cubic MnCoPtAl (space group F$\bar{4}$3m, no. 216) by LDA => D(E) averaged from about 0.2 eV below to about 0.2 eV above E$_F$ 0.372 states/eV per atom, mean Fermi velocity ⟨v$_F$⟩ 4.964 10⁵ m/s, spin polarisation of the electronic states near the Fermi level 18.79 %, largest local spin magnetic moment μ$_{spin}$ 3.212 μ_B, magnetocrystalline anisotropy energy (MAE, easy axis positive) 0.000 meV atom⁻¹, MCA energy density (+ easy axis, − easy plane) 0.000 MJ/m³
cubic TiFeCoGe (space group F$\bar{4}$3m, no. 216) by r2SCAN+rVV10 => D(E) averaged from about 0.2 eV below to about 0.2 eV above E$_F$ 0.451 states/eV per atom, mean Fermi velocity ⟨v$_F$⟩ 2.734 10⁵ m/s, spin polarisation of the electronic states near the Fermi level 85.07 %, largest local spin magnetic moment μ$_{spin}$ 0.874 μ_B
tetragonal KCu$_4$S$_3$ (space group P4/mmm, no. 123), (001) plane strained biaxially by -1% by HSE03 => D(E) averaged from about 0.2 eV below to about 0.2 eV above E$_F$ 0.382 states/eV per atom
cubic Nb$_6$FeRu (space group Pm$\bar{3}$, no. 200) by WC => D(E) averaged from about 0.2 eV below to about 0.2 eV above E$_F$ 0.768 states/eV per atom
trigonal VWCN (space group P3m1, no. 156), -0.8% strain applied along the [1$\bar{1}$00] axis by r²SCAN => D(E) averaged from about 0.2 eV below to about 0.2 eV above E$_F$ 0.538 states/eV per atom, strain-induced change in total energy 0.827 meV atom⁻¹, σ (uniaxial, tension positive) -3.397 GPa
rhombohedral Co$_2$NiPt$_2$ (space group R3m, no. 160), in the Co$_2$NiAl$_2$ lattice by AM05 => D(E) averaged from about 0.2 eV below to about 0.2 eV above E$_F$ 1.760 states/eV per atom, spin polarisation of the electronic states near the Fermi level -63.65 %, largest local spin magnetic moment μ$_{spin}$ 1.797 μ_B
trigonal ReCl$_6$ (space group P$\bar{3}$1m, no. 162), (0001) plane strained biaxially by -1% by TASK => D(E) averaged from about 0.2 eV below to about 0.2 eV above E$_F$ 0.488 states/eV per atom, spin polarisation of the electronic states near the Fermi level 100 %, largest local spin magnetic moment μ$_{spin}$ 1.131 μ_B
cubic Zn$_4$GeSb$_3$ (space group Pm$\bar{3}$m, no. 221), in the Au$_4$GeSb$_3$ lattice by r²SCAN => D(E) averaged from about 0.2 eV below to about 0.2 eV above E$_F$ 0.457 states/eV per atom
TiNb4 (space group C2/m) by r²SCAN => D(E) averaged from about 0.2 eV below to about 0.2 eV above E$_F$ 1.347 states/eV per atom
tetragonal SrLiZnAs$_2$ (space group I$\bar{4}$m2, no. 119), in the SrPdZnAs$_2$ lattice by LDA => D(E) averaged from about 0.2 eV below to about 0.2 eV above E$_F$ 0.393 states/eV per atom
Cr5Ir (space group P4/mmm), +3% biaxial strain in the (001) plane, other dimensions held by r²SCAN (remark: doubtful) => D(E) averaged from about 0.2 eV below to about 0.2 eV above E$_F$ 0.593 states/eV per atom, spin polarisation of the electronic states near the Fermi level 64.69 %, largest local spin magnetic moment μ$_{spin}$ 2.225 μ_B
tetragonal Ti$_2$Ni$_4$CdGa (space group P4/mmm, no. 123), in the Ti$_2$Ni$_4$InGa lattice by AM05 => D(E) averaged from about 0.2 eV below to about 0.2 eV above E$_F$ 1.144 states/eV per atom
WMo3VC5 (space group Amm2), +2% uniaxial strain along [001] by OFR2 => D(E) averaged from about 0.2 eV below to about 0.2 eV above E$_F$ 0.378 states/eV per atom
rhombohedral Ni$_2$S$_3$ (space group R$\bar{3}$, no. 148), in the Ni$_2$Se$_3$ lattice by GGA-PBEsol => D(E) averaged from about 0.2 eV below to about 0.2 eV above E$_F$ 0.622 states/eV per atom
trigonal PtCu$_5$Co$_4$ (space group P3m1, no. 156) by GGA-PBEsol => D(E) averaged from about 0.2 eV below to about 0.2 eV above E$_F$ 0.797 states/eV per atom, spin polarisation of the electronic states near the Fermi level -54.29 %, largest local spin magnetic moment μ$_{spin}$ 1.654 μ_B
rhombohedral RuCo$_3$GeSi$_3$ (space group R3, no. 146), (0001) plane strained biaxially by -2% by LDA => D(E) averaged from about 0.2 eV below to about 0.2 eV above E$_F$ 0.693 states/eV per atom, spin polarisation of the electronic states near the Fermi level -10.37 %, largest local spin magnetic moment μ$_{spin}$ 0.149 μ_B, strain-induced change in total energy 11.30 meV atom⁻¹, mean in-plane stress (negative in compression) -8.047 GPa
Rh8Cu (space group I4/mmm), +3% shear strain between [001] and [100] by GAM => D(E) averaged from about 0.2 eV below to about 0.2 eV above E$_F$ 1.864 states/eV per atom
tetragonal PtAg$_6$ (space group I4/mmm, no. 139) by HSE => D(E) averaged from about 0.2 eV below to about 0.2 eV above E$_F$ 0.236 states/eV per atom
HfZrOsCo (space group F-43m) by WC => D(E) averaged from about 0.2 eV below to about 0.2 eV above E$_F$ 0.468 states/eV per atom, mean Fermi velocity ⟨v$_F$⟩ 4.151 10⁵ m/s, spin polarisation of the electronic states near the Fermi level 48.96 %, largest local spin magnetic moment μ$_{spin}$ 1.097 μ_B
full-Heusler ZrCo2Ga (space group Fm-3m) by r²SCAN => D(E) averaged from about 0.2 eV below to about 0.2 eV above E$_F$ 0.353 states/eV per atom, mean Fermi velocity ⟨v$_F$⟩ 4.030 10⁵ m/s, spin polarisation of the electronic states near the Fermi level 76.92 %, largest local spin magnetic moment μ$_{spin}$ 0.807 μ_B
orthorhombic Al$_3$Sb$_2$Se (space group Immm, no. 71), in the Sc$_3$Sb$_2$Se lattice by SG4 => D(E) averaged from about 0.2 eV below to about 0.2 eV above E$_F$ 0.290 states/eV per atom
tetragonal Ni$_5$Au$_2$Sn (space group I4/mmm, no. 139) by v2-sregTM => D(E) averaged from about 0.2 eV below to about 0.2 eV above E$_F$ 0.899 states/eV per atom
rhombohedral VMn$_3$Se$_6$ (space group R$\bar{3}$, no. 148) by GGA-PBEsol => D(E) averaged from about 0.2 eV below to about 0.2 eV above E$_F$ 0.684 states/eV per atom, spin polarisation of the electronic states near the Fermi level -5.16 %, largest local spin magnetic moment μ$_{spin}$ 2.747 μ_B
cubic BaPbSnBiO$_6$ (space group F$\bar{4}$3m, no. 216) by WC => D(E) averaged from about 0.2 eV below to about 0.2 eV above E$_F$ 0.113 states/eV per atom